compound	symmetry	lab value	functional	result
TlFeO3	#194	-	DFT (r2SCAN)	density 8.19 g/cm3; decomposition energy ΔEd (compound minus competing phases) 28 meV per atom; cohesive energy 4.26 eV atom⁻¹
LiCuMn3S4	Pban	-	DFT (PBE)	density 3.37 g/cm3; decomposition energy ΔEd (compound minus competing phases) 12 meV per atom; cohesive energy 3.90 eV atom⁻¹
Ti3CoB2	#38	-	DFT (r2SCAN)	density 5.38 g/cm3; decomposition energy ΔEd (compound minus competing phases) 60 meV per atom; cohesive energy 5.87 eV atom⁻¹; density of states at the Fermi level 0.51 per eV per atom
ScZrCoNi	#216	-	DFT (PBE)	density 6.60 g/cm3; decomposition energy ΔEd (compound minus competing phases) 39 meV per atom; cohesive energy 5.41 eV atom⁻¹; density of states at the Fermi level 0.88 per eV per atom
KCuMnS2	#119	-	DFT (PBE)	density 3.59 g/cm3; decomposition energy ΔEd (compound minus competing phases) 4 meV per atom; cohesive energy 3.66 eV atom⁻¹
MgIr2Ga4	P4/mmm	-	DFT (r2SCAN)	density 10.38 g/cm3; cohesive energy 4.31 eV atom⁻¹; density of states at the Fermi level 0.397 per eV per atom
DyNbO4	I41/a	-	DFT (r2SCAN)	density 7.17 g/cm3; decomposition energy ΔEd (compound minus competing phases) -111 meV per atom
BaMnO2	#63	-	r²SCAN+rVV10	density 5.71 g/cm3; cohesive energy 5.28 eV atom⁻¹
Li3La3SnSi2	#189	-	DFT (r2SCAN)	density 4.58 g/cm3; decomposition energy ΔEd (compound minus competing phases) -10 meV per atom; cohesive energy 3.92 eV atom⁻¹; density of states at the Fermi level 0.10 per eV per atom
CsYCdTe3	R3m	-	DFT (r2SCAN)	density 5.16 g/cm3; decomposition energy ΔEd (compound minus competing phases) 38 meV per atom; cohesive energy 3.40 eV atom⁻¹
inverse spinel MgFe2O4	#74	MgFe2O4 (spinel, Fd-3m): density = 4.4 g/cm³	r²SCAN+rVV10	density 4.60 g/cm3; decomposition energy ΔEd (compound minus competing phases) -12 meV per atom; cohesive energy 5.41 eV atom⁻¹
Ni5Ga3	#25	-	DFT (r2SCAN)	density 9.07 g/cm3; decomposition energy ΔEd (compound minus competing phases) 61 meV per atom; cohesive energy 4.27 eV atom⁻¹; density of states at the Fermi level 0.55 per eV per atom